## Zn2(O2)F4 (#12)
r2SCAN+rVV10 results
electric field gradient Vzz at Zn: 3.91 ×10²¹ V/m²
EFG asymmetry parameter η at the Zn site: 0.03
unsigned quadrupole coupling constant (QCC) of Zn: 11.5 MHz
frequency of the uppermost Zn NQR line: 3.46 MHz
electric field gradient Vzz at O: 14.3 ×10²¹ V/m²
EFG asymmetry parameter η at the O site: 0.02

## Mg6IrZn12 (#148)
r2SCAN meta-GGA results
electric field gradient Vzz at Mg: -1.63 ×10²¹ V/m²
EFG asymmetry parameter η at the Mg site: 0.58
unsigned quadrupole coupling constant (QCC) of Mg: 7.85 MHz
frequency of the uppermost Mg NQR line: 2.23 MHz

## NaVO2(IO3)2·H2O (#4)
r2SCAN+rVV10 results
electric field gradient Vzz at Na: 0.31 ×10²¹ V/m²
EFG asymmetry parameter η at the Na site: 0.68
unsigned quadrupole coupling constant (QCC) of Na: 0.769 MHz
frequency of the uppermost Na NQR line: 0.413 MHz
electric field gradient Vzz at V: 4.63 ×10²¹ V/m²
EFG asymmetry parameter η at the V site: 0.70

## Ti4SiAsN2 (#187)
r2SCAN meta-GGA results
electric field gradient Vzz at Si: -7.73 ×10²¹ V/m²
EFG asymmetry parameter η at the Si site: 0.00
electric field gradient Vzz at As: -9.07 ×10²¹ V/m²
EFG asymmetry parameter η at the As site: 0.00
unsigned quadrupole coupling constant (QCC) of As: 68.2 MHz
frequency of the uppermost As NQR line: 34.1 MHz

## CuC10N2H6I4Cl2 (P-1)
r2SCAN+rVV10 results
electric field gradient Vzz at Cu: -4.14 ×10²¹ V/m²
EFG asymmetry parameter η at the Cu site: 0.06
unsigned quadrupole coupling constant (QCC) of Cu: 22.0 MHz
frequency of the uppermost Cu NQR line: 11.0 MHz
electric field gradient Vzz at N: -5.16 ×10²¹ V/m²
EFG asymmetry parameter η at the N site: 0.20

## LiPb2IO6 (#12)
r2SCAN meta-GGA results
electric field gradient Vzz at Li: -0.017 ×10²¹ V/m²
EFG asymmetry parameter η at the Li site: 0.74
unsigned quadrupole coupling constant (QCC) of Li: 0.016 MHz
frequency of the uppermost Li NQR line: 0.009 MHz
electric field gradient Vzz at Pb: -4.09 ×10²¹ V/m²
EFG asymmetry parameter η at the Pb site: 0.39

## cobalt thiogallate (CoGa2S4) (#82)
r2SCAN meta-GGA results
electric field gradient Vzz at Co: 1.39 ×10²¹ V/m²
EFG asymmetry parameter η at the Co site: 0.01
unsigned quadrupole coupling constant (QCC) of Co: 14.1 MHz
frequency of the uppermost Co NQR line: 3.02 MHz
electric field gradient Vzz at S: -9.79 ×10²¹ V/m²
EFG asymmetry parameter η at the S site: 0.58

## Y2IrAl8 (#123)
r2SCAN meta-GGA results
electric field gradient Vzz at Y: -0.21 ×10²¹ V/m²
EFG asymmetry parameter η at the Y site: 0.00